crystal	symmetry	system	method	remark	result
tetragonal Fe2Ta5Ti	P-4m2	-	DFT-PBEsol	-	density of states within about 0.4 eV of the Fermi level 0.877 states/eV per atom
tetragonal Ca2Cu4Ga3Zn	P-4m2	Cu_Ga⁰ (5-fold site), 30-atom cell, from the pure elements	PET-OMAD-S (machine-learned potential)	-	formation energy 1.02 eV
trigonal Hf3RhSb2Zr3	P31m	Sc_Hf, 1 in 9	DFT-PBEsol	-	density of states within about 0.4 eV of the Fermi level 0.773 states/eV per atom
hexagonal NiPb3Y5	P63/mcm	-	hybrid DFT (HSE06)	-	density of states within about 0.4 eV of the Fermi level 0.524 states/eV per atom
cubic InNi4Pd	F-43m	Ga_In, 1 in 4	DFT (r2SCAN)	-	substitution energy 0.24 eV
monoclinic Pb3SSe2	C2/c	Se_Pb⁰ (site 2 of 2), 36-atom cell	hybrid DFT (HSE06)	-	computed widest gap near the Fermi level 0.778 eV; computed gap between filled and empty levels 0.778 eV
orthorhombic NbRh	Pmma	Ni_Rh (site 2 of 2), 1 in 12	r2SCAN+rVV10	doubtful: the average over energy may be far from the value at the Fermi level itself, and can even change the other way	density of states within about 0.4 eV of the Fermi level 0.844 states/eV per atom
monoclinic Li2S3Sn	Cc	-	rSCAN	doubtful: it includes the strain energy of another functional's geometry	formation energy -1.06 eV per atom
As2BaRu2	-	film with its surfaces parallel to the (101) planes, about 8 Å thick (on the ordered crystal's own axes), with Bi for the outermost As	DFT-PBEsol	-	density of states within about 0.2 eV of the Fermi level 0.972 states/eV per atom
tetragonal BiCoLa3	I4/mcm	As_Bi, 1 in 6	HSEsol	-	density of states within about 0.4 eV of the Fermi level 0.513 states/eV per atom
monoclinic Cu5Ge(100) slab	C2/m	15.3 Å film	r2SCAN+SOC	-	work function 4.17 eV
Sr2Rh3AgSb4	P-4m2	Ru substituting for Rh (4-fold site), 8.33% Ru	hybrid DFT (HSE06)	-	density of states within about 0.4 eV of the Fermi level 0.396 states/eV per atom
Sc5Ru4Ga	P4/mmm	-	DFT (LDA)	-	density of states within about 0.2 eV of the Fermi level 0.703 states/eV per atom
orthorhombic CaInZn	Pnma	Cd_In, 1 in 8	hybrid DFT (HSE06)	-	density of states within about 0.4 eV of the Fermi level 0.346 states/eV per atom
BeCd3Te4	P-43m	-	DFT (LDA)	-	volume 29.4 Å³ per atom
2H β-gallium selenide	-	Co_Se, 1 in 16	rVV10	-	largest spin moment on one atom 1.280 μB
Zr2TiN	Immm	-	DFT-PBEsol	-	lowest optical phonon at the zone centre (negative if imaginary) 169.8 cm⁻¹
Cd3SSe2	Cc	(010) surface, 19.1 Å film	WC	-	electron affinity 4.75 eV
tetragonal Br2Cl4K2Mn(101) slab	I4/mmm	5.7 Å film	r2SCAN+rVV10	-	ionization potential 6.75 eV
monoclinic CdHg2S3	Cc	-	hybrid DFT (HSE06)	-	shortest distance between two atoms 2.548 Å
hexagonal FeGa3Sc3Sn2	P-62m	-	PET-OMat-S (machine-learned potential)	without LO-TO splitting	highest zone-center phonon frequency 242 cm⁻¹
hexagonal B4C4LiNa3	P-6m2	-	GW (G0W0@r2SCAN)	-	computed band gap 0.66 eV
rhombohedral Ni4PdPt2(11-20) slab	R3m	5.3 Å film	DFT-PBEsol	-	surface energy 2.29 J/m²
tetragonal Al2Au2Y	I4/mmm	-	r2SCAN+D3(BJ)	-	volume 19.3 Å³ per atom
rhombohedral IrLu6O12	R-3	-	DFT (r2SCAN)	-	net magnetic moment 0.16 μB per atom
monoclinic Ga2LaSr(010) slab	P21/m	10.8 Å film	hybrid DFT (HSE06)	-	density of states within about 0.2 eV of the Fermi level 0.642 states/eV per atom
trigonal Ca2MgO3(11-20) slab	P-3m1	6.5 Å film	rev-vdW-DF2	-	computed band gap 2.16 eV
tetragonal Nb2Te	P4/nmm	Nb_Te⁰, 24-atom cell	r2SCAN+D3(BJ)	-	mean outward shift of the defect site's first shell of neighbours -0.049 Å; largest shift of a host atom 0.068 Å
tetragonal Co2Ga3Ni	P4/mmm	Cu_Co, 1 in 8	DFT (r2SCAN)	-	substitution energy 0.49 eV
rhombohedral Nb2Se3Ta	R32	-	SevenNet-l3i5 (machine-learned potential)	-	volume 18.6 Å³ per atom
tetragonal AuCu2Pd5	I4/mmm	N_i⁰, 32-atom cell, from the pure elements	r2SCAN+rVV10+SOC	-	formation energy 1.75 eV
elpasolite CrF6NaRb2	-	-	PBEsol+DMFT	-	largest lasting moment of a d shell in the paramagnet 2.928 μB; largest instantaneous moment of a d shell 3.010 μB